Formula & Symmetry & System & Functional & Result \\
\hline
Y2HfO5 & Pnma & - & DFT (r2SCAN) & shear modulus 66.4 GPa; modulus of elasticity in tension 170 GPa; Poisson's coefficient ν 0.28; density ρ 6.39 g/cc; bulk modulus (K) 130 GPa; universal anisotropy index (5G_V/G_R + K_V/K_R − 6) 0.32 \\
CaLa3Ni8 & R3m & - & DFT (r2SCAN) & shear modulus 31.7 GPa; modulus of elasticity in tension 86.6 GPa; Poisson's coefficient ν 0.37; density ρ 8.05 g/cc; bulk modulus (K) 108 GPa; universal anisotropy index (5G_V/G_R + K_V/K_R − 6) 0.13 \\
Ni3Al2 & Fdd2 & - & DFT (r2SCAN) & number of 3d electrons per nickel atom in filled states 8.9; occupied Ni 3d band center relative to the Fermi level -1.94 eV; number of 3p electrons per aluminum atom in filled states 2.4; occupied Al 3p band center relative to the Fermi level -4.22 eV \\
La2FePt3As4 & P-4m2 & - & DFT (r2SCAN) & number of 5d electrons per lanthanum atom in filled states 2.2; occupied La 5d band center relative to the Fermi level -3.12 eV; number of 4f electrons per lanthanum atom in filled states 0.2; occupied La 4f band center relative to the Fermi level -2.01 eV; number of 3d electrons per iron atom in filled states 6.7; occupied Fe 3d band center relative to the Fermi level -2.63 eV \\
CuMgScTe3 & P21/m & - & r²SCAN+rVV10 shifted to the HSE06 gap & refractive index n for 589 nm light polarised at 39° to the c axis 3.72; b-axis refractive index at 589 nm 4.03; refractive index at 589 nm for light polarized at 50° to a 4.41 \\
Sc2MgB6 & P6/mmm & - & DFT (r2SCAN) & V/N 9.9 Å^3/atom \\
HgSnSe & R3m & 119Sn Mössbauer spectrum & r²SCAN+rVV10 & chemical isomer shift of tin relative to SnO2 or CaSnO3 3.01 mm/s; electric quadrupole splitting at the tin nucleus 1.18 mm/s; V_zz(Sn) -14.3 ×10²¹ V/m²; (V_xx − V_yy)/V_zz at the Sn site 0.00 \\
LiURuO6 & P-31c & - & r²SCAN shifted to the HSE06 gap & refractive index at 589 nm (E ⊥ c) 2.98; refractive index for 589 nm light polarised parallel to the c-axis 3.36 \\